Within rev-vdW-DF2, the reaction PH3* → PH2* + H* on Al-terminated NiAl(100) is found to have a P–H distance in the transition state, breaking bond of 1.56 Å, a rigid-slab imaginary frequency at the first-order saddle point, given as a positive number of 782 1/cm, a Bader charge on the adsorbate in the transition state (net) of -0.60 e and a ΔE_ZPE‡ for the forward reaction of -0.10 eV. Within DFT-PBEsol, the band of the antisymmetric W-F stretch of F bonded to W (the higher in wavenumber of 2 such; 2 modes per cell) at the reacting site after the step O-WF5* + H2O → O-WF4(OH)* + HF (earlier: WF6 binds at O-H and loses F as HF) on amorphous InGaZnO4 with a surface OH density of 6.9 nm⁻² (1.2 nm² cell) (remark: not checked against measurements; one small patch, and a learned potential made the glass; the product may have lower forms; less sure, as it couples to atoms that were held) is found to have an infrared intensity I⊥ (per cell, field perpendicular to the surface plane) of 15 km/mol. An ordered monolayer of the carboxylic acid C3H6O2 (R-COOH → RCOO* + H*, R = ethyl, H* on a surface anion) on clean GaN(10-10) surface (2.43 molecules per nm², 2 per cell) was studied in r2SCAN+rVV10 on rev-vdW-DF2 geometries (remark: this kind of calculation missed its lab check; such changes were mostly too negative), where its change in work function after coating, taken as the vacuum-level step with band bending neglected equals -1.36 eV. atomic H adsorbed on Ni/Si-terminated NiSi(111) precovered with 1.9 dmap per nm² (1.54 nm² cell, dmap: 1-dimethylamino-2-propoxide) was studied in rev-vdW-DF2 (remark: this method missed its lab check on clean surfaces; the layer rearranges into a lower form than its reference), where its ΔE_form, H2(g) reference equals -0.61 eV. Within ωB97M-V/SMD//B3LYP-D4, the oxidation of the Ga–As bond in the GaAs cluster model Ga(OH)2(H2O)-AsH2 by H2O2 in aqueous solution (2 further explicit waters, etchant at 1 mol/L, a second alternative to the lowest path found, multistep oxidation) (remark: this method missed its lab check; probably too high, as this functional overestimates saddles with a long O-O bond; the metal has fewer neighbors than in many solids, so may react far more easily than its film; the metal may hold too few waters; ωB97M-V's barriers on metals are below measured ones) is found to have a ΔG‡ at 25 °C (maximum rise in G from the reactants or any prior minimum) of 118.5 kJ/mol. Within transition-state theory on RPBE//r2SCAN+rVV10, the etch step (*Si)3Si(OH) + H2O(g) → (*Si)2Si(OH)2 + *SiH (H2O breaking the Si-Si back bond) on OH/Si(111) at 1 ML coverage (one OH on every topmost Si) (1.15 nm² cell) (remark: r2SCAN+rVV10 missed its lab check on barriers) is found to have a common logarithm of the rate in s⁻¹ per empty site for crossing the barrier from the gas at 1 Torr and 25 °C of -28.6, a common logarithm of the rate in s⁻¹ per empty site for crossing the barrier from the gas at 1 Torr and 250 °C of -15.8, a common logarithm of the rate in s⁻¹ per empty site for crossing the barrier from the gas at 1 Torr and 600 °C of -8.9, a log10 k (k in s⁻¹, reaction from the adsorbed state, 25 °C) of -22.4, a log10 k (k in s⁻¹, reaction from the adsorbed state, 250 °C) of -7.4 and a log10 k (k in s⁻¹, reaction from the adsorbed state, 600 °C) of 0.6. ZrO2 (polar orthorhombic Pca2₁) doped with Zn on 3.12% of the cation sublattice and charge-balanced by vacancies on 1.56% of O sites ((001) film at +2% biaxial strain, one quasi-random Zr31ZnO63 cell, single domain, axis 1 the long one and 3 along the polarization as counted from fluorite) was studied in DFT (LDA) (remark: not checked against measurements), where its effective piezoelectric coefficient d33,f of a clamped film along the film normal equals -6.35 pm/V. B on Se's site in MgZn7Se8 [F-43m] (an ordered alloy, on the 16e site with 4 Zn neighbours at a mean 2.47 Å) was studied in DD-RSH-CAM, where its spectral width of the emission at T = 300 K (e⁻ capture, initial q = 0) equals 0.41 eV. A surface Hf atom (bonded to 4 F and 4 O; 2.2 Å below the adsorbate-free surface's top heavy atom; one of 2 alike) beside intact adsorbed TiCl4 on surface-fluorinated (-111)-oriented monoclinic HfO2 (fluorine areal density 18.3 nm⁻²) (coverage 0.76 per nm²) was studied in PBEsol ΔSCF on r2SCAN+rVV10 geometries (remark: its lab check passed, but had no case like this; the surface is metastable, as it has a lower form; partly dissociated, with a bond stretched by over 18%; its calibration, in a metal, may not carry over; a bond of the surface opens; less sure for a transition metal in a compound), where its EB(Hf 4f7/2) (adsorbate-free surface E_vac = 0, calibrated to one experimental line) equals 24.21 eV. Within hybrid DFT (HSE06), a defect pair of a La substitutional on Zr and a Ta substitutional on Hf in ordered Hf0.5Zr0.5O2 [Pc] (polar orthorhombic phase, Hf and Zr in alternate (001) planes, charge +1, spin 1/2, about C1 symmetry, nucleus: Zr with 7 O at 2.02 to 2.27 Å, 2.12 Å from the atom with the most spin) (remark: a lower, rearranged state exists; the isotropic part is numerically unsure by about 3 MHz; the isotropic part lacks core polarization) is found to have an a_iso(⁹¹Zr) of 16.1 MHz. gaseous POCl (name: chlorooxophosphorus) was studied in binary-encounter-Bethe (BEB) theory on G0W0 levels//ωB97X-D3(BJ) (remark: not checked against measurements), where its electron-impact ionization rate constant (Maxwellian EEDF, Te = 2 eV) equals 1.1e-16 m³/s, its electron-impact ionization rate constant (Maxwellian EEDF, Te = 3 eV) equals 1.1e-15 m³/s, its electron-impact ionization rate constant (Maxwellian EEDF, Te = 5 eV) equals 8.6e-15 m³/s and its electron-impact ionization rate constant (Maxwellian EEDF, Te = 10 eV) equals 5e-14 m³/s. A Co substitutional on Sn in tetragonal rutile SnO2 (neutral, 1 unpaired electron, 1e20 defects/cm³) was studied in HSE06 (partly with r2SCAN force constants) + T-matrix and Boltzmann transport (remark: the same calculation in r2SCAN missed its lab check; leaves out scattering by the defect's spin or reorientation), where its average phonon-defect relaxation rate 1/τ at 1.5 THz, mass mismatch only equals 0.19 ns⁻¹, its average phonon-defect relaxation rate 1/τ at 2 THz, mass mismatch only equals 0.65 ns⁻¹, its average phonon-defect relaxation rate 1/τ at 3 THz, mass mismatch only equals 4.1 ns⁻¹, its average phonon-defect relaxation rate 1/τ at 4 THz, mass mismatch only equals 20 ns⁻¹, its average phonon-defect relaxation rate 1/τ at 6 THz, mass mismatch only equals 40 ns⁻¹ and its average phonon-defect relaxation rate 1/τ at 8 THz, mass mismatch only equals 29 ns⁻¹. Within ωB97X-D3(BJ), the Ti(CH3)Cl3 + CH3OH → Ti(CH3O)Cl3 + CH4 TS (protolysis, gas phase) (singlet path) is found to have an imaginary-mode wavenumber (magnitude) of 1332 1/cm, a Ti–H distance for the extra bond between the two reactants of 1.93 Å, a Mayer bond order of the extra titanium–hydrogen bond connecting the two reactant fragments of 0.16 and a Hirshfeld partial charge summed over the first reactant's atoms of -0.05 e. K on Al's site in wurtzite AlN [P63mc] (charge -2, atom: Al with 5 N at 1.92 to 2.19 Å, 4.6 Å from the defect) was studied in r2SCAN ΔSCF (remark: such values missed their lab check, which had only other elements), where its EB(Al 2p) − EB(Al 2p, perfect crystal) equals -0.60 eV, its initial-state term of ΔEB(Al 2p) (defective minus perfect crystal) equals -0.54 eV and its screening contribution to the Al 2p binding-energy shift with respect to the pristine crystal equals -0.06 eV. An O atom (bonded to 2 Ga and 1 Zn; 3.21 Å from the defect) at an O vacancy holding two H (charge 0; as two H on metals; the missing O was bonded to 3 Ga; nearest metals Ga at 1.9 Å, Ga at 2.1 Å, Ga at 2.6 Å, Ga at 3.0 Å and Ga at 3.4 Å) in a-Ga-Zn-O (cation ratio Ga:Zn = 5:1) was studied in HSE06 on r2SCAN geometries (remark: such values missed their lab check; a learned potential made the glass), where its C_Q(¹⁷O) equals 5.48 MHz. Within rev-vdW-DF2, an ordered monolayer of the amine C18H39N (R-NH2 → RNH2*, R = octadecyl) on (0001) face of bare titanium (3.85 molecules per nm², 2 per cell) (remark: not checked against measurements; r2SCAN+rVV10's magnetism here may be an artefact) is found to have a bare-substrate work function of 4.58 eV.